Computed values

Calculations on the chalcopyrite AgAlSe<sub>2</sub> (102) surface in I-42d, no. 122 (terminated by Se over Ag<sub>2</sub>Al<sub>2</sub>Se<sub>2</sub>, from the bulk band edges) with r2SCAN yield an IP of 6.03 eV.

With r2SCAN, we obtain for the CuFeCr<sub>4</sub>S<sub>8</sub> (311) surface in F-43m, no. 216 (terminated by S (out of 3 S) over Cr, 3 S, S and Cu, from the bulk band edges) an IP of 5.85 eV.

Calculations on the MgGa<sub>2</sub>V<sub>3</sub>O<sub>8</sub> (110) surface in C2/m, no. 12 (terminated by Ga over 3 O, from the bulk band edges) with HSE06 yield an IP of 5.33 eV.

Calculations on the (010) surface of BaO3 in Aea2 (ending in O over BaO, from the bulk band edges) with HSE06 yield an IP of 5.72 eV.

With r2SCAN, we obtain for the Ba<sub>3</sub>In<sub>2</sub>O<sub>6</sub> (001) surface in I4/mmm, no. 139 (terminated by O over Ba, from the bulk band edges) an IP of 4.42 eV.

Calculations on the Li<sub>2</sub>Cu<sub>2</sub>TeO<sub>6</sub> (10-1) surface in C2/m, no. 12 (terminated by O over 2 O, from the bulk band edges) with r2SCAN yield an IP of 6.08 eV.

Calculations on the Gd<sub>2</sub>TiO<sub>5</sub> (101) surface in Pnma, no. 62 (terminated by O over Ti, from the bulk band edges) with r2SCAN yield an IP of 6.38 eV.

With HSE06, we obtain for the lanarkite-type Pb<sub>2</sub>MoO<sub>5</sub> (001) surface (terminated by O over Mo, from the bulk band edges) an IP of 7.76 eV.

Calculations on the n = 2 Ruddlesden–Popper Sr<sub>3</sub>Ti<sub>2</sub>O<sub>7</sub> (110) surface (terminated by half a plane of O over Sr<sub>3</sub>Ti<sub>2</sub>O<sub>3</sub>, from the bulk band edges) with r2SCAN yield an IP of 6.03 eV.

With r2SCAN, we obtain for the (010) surface of orthorhombic-I HfO2 in Pbca (ending in O over Hf, O and O, from the bulk band edges) an IP of 7.89 eV.

Calculations on the CuC<sub>2</sub>NH<sub>2</sub>Br (01-1) surface in P-1, no. 2 (terminated by H over Br, from the bulk band edges) with r²SCAN+rVV10 yield an IP of 4.69 eV.

Calculations on the CsTaB<sub>2</sub>O<sub>6</sub> (110) surface in Pmn2<sub>1</sub>, no. 31 (terminated by O (out of BO<sub>2</sub>) over BO (out of BO<sub>2</sub>) and 2 O, from the bulk band edges) with HSE06 yield an IP of 6.81 eV.

With HSE06, we obtain for the LuCu<sub>2</sub>O<sub>4</sub> (111) surface in C2/c, no. 15 (terminated by O over O and LuO, from the bulk band edges) an IP of 6.48 eV.

Calculations on the C<sub>12</sub>H<sub>8</sub>N<sub>4</sub>S<sub>4</sub>Zn (110) surface in C2/c, no. 15 (terminated by H over S (out of CS), S, C (out of CS), S and C, from the bulk band edges) with HSE06 yield an IP of 6.22 eV.

With r2SCAN, we obtain for the BiGaF<sub>6</sub> (11-20) surface in R-3, no. 148 (terminated by F over 2 F, from the bulk band edges) an IP of 8.81 eV.

Calculations on the (110) surface of Ag2ZnI4 in Pmn21 (ending in Zn over I, from the bulk band edges) with HSE06 yield an IP of 6.52 eV.

Calculations on the (0001) surface of KScMo2O8 in P-3m1 (ending in half a plane of KO2 over Mo, from the bulk band edges) with r2SCAN yield an IP of 7.01 eV.

Calculations on the Y<sub>2</sub>SiO<sub>4</sub>S (010) surface in Pbcm, no. 57 (terminated by Y over 2 O, from the bulk band edges) with HSE06 yield an IP of 4.86 eV.

Calculations on the C<sub>24</sub>H<sub>22</sub>Na<sub>2</sub>O<sub>12</sub>P<sub>4</sub> (010) surface in P-1, no. 2 (terminated by O over H, H, C (out of CO) and O, from the bulk band edges) with HSE06 yield an IP of 7.11 eV.

Calculations on the (100) surface of Ba4Zr3O10 in I4/mmm (ending in Ba4Zr3O10 over Ba4Zr3O10, from the bulk band edges) with HSE06 yield an IP of 5.26 eV.

With r2SCAN, we obtain for the (10-12) surface of Ba3Hf2TiO9 in P-3m1 (ending in half a plane of O over Ba3Hf2TiO3, from the bulk band edges) an IP of 5.07 eV.

With r2SCAN, we obtain for the Ba<sub>2</sub>SrO<sub>3</sub> (10-11) surface in P-3m1, no. 164 (terminated by half a plane of Ba over O and Sr, from the bulk band edges) an IP of 3.13 eV.

With HSE06, we obtain for the (001) surface of MgP4 in P21/c (ending in Mg over P, from the bulk band edges) an IP of 4.34 eV.

Calculations on the alpha-ZnP<sub>2</sub>O<sub>6</sub> (110) surface (terminated by O over P, from the bulk band edges) with HSE06 yield an IP of 11.50 eV.

With HSE06, we obtain for the (100) surface of YScO2S in P4mm (ending in half a plane of YO over ScOS, from the bulk band edges) an IP of 4.90 eV.

With HSE06, we obtain for the Fe<sub>3</sub>Al<sub>2</sub>Si<sub>3</sub> (010) surface in P-1, no. 2 (terminated by Si over Al, from the bulk band edges) an IP of 4.61 eV.

Calculations on the Sr<sub>3</sub>Se<sub>2</sub>S (10-10) surface in P-3m1, no. 164 (terminated by Se (out of SrSe) over Sr (out of SrSe) and SrS, from the bulk band edges) with HSE06 yield an IP of 6.97 eV.

With HSE06, we obtain for the AgCuIn<sub>2</sub>Te<sub>4</sub> (110) surface in I-4, no. 82 (terminated by CuInTe<sub>2</sub> over Te, from the bulk band edges) an IP of 5.33 eV.

Calculations on the (011) surface of C5H10N7NaO2 in P-1 (ending in 2 H over HO, from the bulk band edges) with r²SCAN+rVV10 yield an IP of 6.74 eV.

Calculations on the BiInS<sub>3</sub> (001) surface in P2<sub>1</sub>/m, no. 11 (terminated by S over Bi, from the bulk band edges) with HSE06 yield an IP of 6.48 eV.

Calculations on the Al<sub>2</sub>GeO<sub>5</sub> (010) surface in Cmcm, no. 63 (terminated by 2 O over 2 Al, from the bulk band edges) with r2SCAN yield an IP of 8.72 eV.

With HSE06, we obtain for the (111) surface of Ag2SeO4 in Fddd (ending in Ag over O, from the bulk band edges) an IP of 6.87 eV.